Within r2SCAN, a Zn atom (bonded to 4 O; 3.77 Å from the defect) at interstitial H (charge -1; as H on metal; nearest metals Ga at 1.6 Å, In at 2.1 Å, Zn at 2.6 Å, Zn at 3.2 Å and Zn at 3.3 Å) in amorphous InGaZnO4 (cooled at 3 K/ps) (remark: not checked against measurements; a learned potential made the glass; usually not the lowest form at this charge; includes a lasting rearrangement of the glass; without the cell's charged background, about 0.2 eV higher per unit of positive charge; with the core hole its sign may differ) is found to have a Zn 1s binding energy shift in the initial-state approximation, relative to the Zn mean in the pristine film of 0.05 eV and a Zn 1s binding energy shift in the initial-state approximation, relative to the same atom without the defect of 0.13 eV.